First-principles data

At the rSCAN level, NbRh2Cu3Al2 (space group P3m1) shows a theoretical energy band gap of 0.00 eV.
According to r2SCAN, monoclinic Ag4CuNiSn2 (space group Pm) (uniaxially strained by -1% along [100]) has a near-Fermi-level density of states (DOS, window half-width ≈ 0.2 eV) of 0.342 states/eV per atom.
At the PBEsol level, orthorhombic In2AlBSb4 (space group Amm2) shows a near-Fermi-level density of states (DOS, window half-width ≈ 0.2 eV) of 0.067 states/eV per atom.
At the PBEsol level, trigonal AlIn2N2P (space group P3m1) (shear strain of +3.38% between the [11-20] and [1-100] directions) shows a near-Fermi-level density of states (DOS, window half-width ≈ 0.2 eV) of 0.124 states/eV per atom, a strain energy of 2.523 meV atom⁻¹ and a τ_shear of 1.391 GPa.